With DFT (r2SCAN), we obtain for Zr4PtCu (Cmmm, #65) a wavelength at the reflectance minimum of 530 nm and a reflectance at the dip of 58 %.
Calculations on Hf3PN6 (Cmc21) with DFT (r2SCAN) yield a wavelength at the reflectance minimum of 480 nm and a reflectance at the dip of 18 %.
Calculations on DyIr3B2 (P6/mmm, #191) with DFT (r2SCAN) yield a wavelength at the reflectance minimum of 690 nm and a reflectance at the dip of 51 %.
With r2SCAN+rVV10, we obtain for sylvanite (AgAuTe4) a wavelength at the reflectance minimum of 660 nm and a reflectance at the dip of 52 %.
With r2SCAN+rVV10, we obtain for SrLa4Te5 (C2/m, #12) a wavelength at the reflectance minimum of 500 nm and a reflectance at the dip of 11 %.
With DFT (r2SCAN), we obtain for TiVCo (Amm2, #38) a wavelength at the reflectance minimum of 460 nm and a reflectance at the dip of 57 %.
Calculations on La2YP3 (I4/mmm) with r2SCAN+rVV10 yield a wavelength at the reflectance minimum of 510 nm and a reflectance at the dip of 31 %.
Calculations on Rh3Te2 (Cmcm, #63) with DFT (r2SCAN) yield a wavelength at the reflectance minimum of 550 nm and a reflectance at the dip of 51 %.
Calculations on Ni3Cu2Ga8 (Cmmm) with DFT (r2SCAN) yield a wavelength at the reflectance minimum of 540 nm and a reflectance at the dip of 54 %.
With DFT (r2SCAN), we obtain for NiAs-type MoN a wavelength at the reflectance minimum of 540 nm and a reflectance at the dip of 50 %.
With DFT (r2SCAN), we obtain for Ba2MgZn7 (P-4m2) a wavelength at the reflectance minimum of 530 nm and a reflectance at the dip of 53 %.
With DFT (r2SCAN), we obtain for PtGa (P213) a wavelength at the reflectance minimum of 620 nm and a reflectance at the dip of 45 %.
Calculations on Ti3Rh2IrGa3 (P-62m, #189) with DFT (r2SCAN) yield a wavelength at the reflectance minimum of 480 nm and a reflectance at the dip of 47 %.
Calculations on Ba3HfIr2O9 (P63/mmc, #194) with DFT (r2SCAN) yield a wavelength at the reflectance minimum of 470 nm and a reflectance at the dip of 13 %.
Calculations on Ba2PtAu3Ge4 (P-4m2) with DFT (r2SCAN) yield a wavelength at the reflectance minimum of 620 nm and a reflectance at the dip of 51 %.
Calculations on LaCu2Al4Si (Pmm2, #25) with DFT (r2SCAN) yield a wavelength at the reflectance minimum of 600 nm and a reflectance at the dip of 54 %.